Simulation summary

| Compound | Case | Method | Remark | Result |
|---|---|---|---|---|
| ZnO (wurtzite), Ca content 25% of cation sites | zero stress, single Zn36Ca12O48 SQS, homogeneous polarization switching via the nonpolar h-BN-like phase | r2SCAN | the same calculation in r2SCAN+rVV10 missed its lab check; real films switch at far lower fields | forward intrinsic coercive field (maximum-slope estimate from the switching path) 13.2 MV/cm; intrinsic coercive field from the maximum slope of the switching path, backward 11.7 MV/cm |
| wurtzite AlN | point defect Cr_i, at the chemical-potential limit giving the lowest formation energy, Δμ(Cr) = 0 eV (elemental reference) | r²SCAN with HSE06 band edges | a lower state may be missing; not checked against measurements | formation energy in the +1 charge state with the Fermi level at the valence band maximum 3.73 eV; formation energy in the 0 charge state with the Fermi level at the valence band maximum 8.08 eV; formation energy in the -1 charge state with the Fermi level at the valence band maximum 14.22 eV |
| HfO2:(Sc,F) in the polar Pca2₁ phase, 3.12% cation-site Sc and 1.56% anion-site F | stress-free, one SQS (Hf31ScO63F), homogeneous switching, polar layers become spacers and spacers become polar | r²SCAN+rVV10 | another path to the same state is lower | volume per cation at the transition state 35.14 Å3; computed Eg (at the transition state) 5.6 eV |
| dissociative electron attachment to gas-phase GeOBr2 yielding GeOBr⁻ + Br | - | r²SCAN-D4//ωB97X-D3(BJ) | not checked against measurements | thermochemical onset at 0 K -0.64 eV |
| low-density a-InGaZnO4 model with ρ = 5.24 g·cm⁻³ | Zn atom (bonded to 4 O at 1.91 to 2.02 Å) (the lower in coupling of 2 such), pristine structure from quench run 7 | LAK on r²SCAN geometries | such values missed their lab check; a learned potential made the glass | QCC C_Q for Zn-67 -19.3 MHz |
| bare W(110) | ordered monolayer of the phosphonic acid C12H11O3P (R-PO(OH)2 → RPO3H* + ½ H2, R = biphenyl-4-yl), 4.72 molecules per nm², 2 per cell | optB88-vdW on rev-vdW-DF2 geometries | not checked against measurements | energy change per molecule on reaction of the gas with the uncoated surface (negative if energy is released) -3.95 eV |
| non-crystalline In–Ga–Zn oxide with [In]:[Ga]:[Zn] = 1:3:2 | O atom (neighbours Ga at 1.83 Å (which has 4 O), Zn at 1.97 Å (4 O), In at 2.16 Å (4 O); 4.45 Å from the defect) at an O vacancy holding one H (charge 0; as H on metal; the missing O was bonded to 1 In, 1 Ga and 2 Zn; nearest metals Ga at 1.6 Å, Zn at 1.9 Å, In at 2.6 Å, Zn at 2.6 Å and Zn at 3.6 Å) | HSE06 on r²SCAN geometries | not checked against measurements; a learned potential made the glass; it may ionize in a larger cell; this form is never the stable one in HSE06 | Fermi contact coupling A_iso of ¹⁷O -84.0 MHz; ¹⁷O HFC tensor principal value of least magnitude -73.0 MHz; ¹⁷O HFC tensor principal value of intermediate magnitude -73.0 MHz; largest-magnitude ¹⁷O A-tensor principal component -106 MHz |
| m-Hf0.5Zr0.5O2 (100) slab in vacuum (P21/c, 6 cation layers) | ordered in alternate Hf and Zr planes, 2×1 simulation cell, zero adsorbate coverage | r²SCAN+rVV10 | not checked against measurements | average bond length of 2-fold coordinated surface O 1.97 Å; mean net Bader charge of surface O coordinated to 2 metal atoms -1.21 e; average bond length of 4-fold coordinated surface O 2.24 Å; mean net Bader charge of surface O coordinated to 4 metal atoms -1.38 e |